Task: estimate the HSE06 hybrid DFT result for Ga4SbBi3 in P-43m (remark: doubtful: it includes the strain energy of another functional's geometry).
Answer: energy of formation -0.09 eV/atom

Task: estimate the r2SCAN meta-GGA result for AlZnY in P63/mmc (-1.2% isotropic strain within the (0001) plane).
Answer: strain normal to the (0001) plane 1.162 %